rhombohedral PdNi3Ca3O8 [R-3m], for T = 600 K by r²SCAN+U -> percentage ratio of third-order to harmonic forces under classical thermal sampling 21, percentage contribution of four-phonon processes to the scattering of heat-carrying phonons 8, coherences' conductivity κ_C as a percentage of total lattice thermal conductivity 14
tetragonal PdFeZr2Sb2 [I-42d], for T = 300 K by DFT-r2SCAN -> percentage ratio of third-order to harmonic forces under classical thermal sampling 13, percentage contribution of four-phonon processes to the scattering of heat-carrying phonons 3, coherences' conductivity κ_C as a percentage of total lattice thermal conductivity 3
monoclinic GaCa2SbO6 [P21/c], for T = 300 K by DFT-r2SCAN -> percentage ratio of third-order to harmonic forces under classical thermal sampling 15, percentage contribution of four-phonon processes to the scattering of heat-carrying phonons 8, coherences' conductivity κ_C as a percentage of total lattice thermal conductivity 9
hexagonal MoW3Se8 [P-6m2], for T = 600 K by r²SCAN+rVV10 -> percentage ratio of third-order to harmonic forces under classical thermal sampling 17, percentage contribution of four-phonon processes to the scattering of heat-carrying phonons 4, coherences' conductivity κ_C as a percentage of total lattice thermal conductivity 0.00